DFT results

PBEsol ΔSCF on r²SCAN+rVV10 geometries run on pristine ruthenium (0001) substrate, C atom (bonded to 3 H and C; one of 3 alike) of intact adsorbed tBuCOOH, adsorbed at an areal density of 0.99/nm² (remark: its lab check passed, but had no case like this; the hole is probably overscreened in this small cell; a charge-transfer final state, so the main line may lie higher) finished: C 1s core-level binding energy (CLBE, Fermi-level reference, aligned to one measured peak) = 285.50 eV
r²SCAN ΔSCF on r²SCAN+rVV10 geometries run on dried amorphous SiO2, with strained, exposed Si and 1.4 free OH per nm², C atom (bonded to 3 H and O) of intact adsorbed Hf(MeCp)2Me(OMe), coverage 0.69 per nm² (remark: its lab check passed, but had no case like this; one small patch, and a learned potential made the glass; the surface is metastable, as it has a lower form) finished: C 1s XPS peak position on a binding-energy scale zeroed at the adsorbate-free surface's vacuum level and calibrated with one measured line = 291.92 eV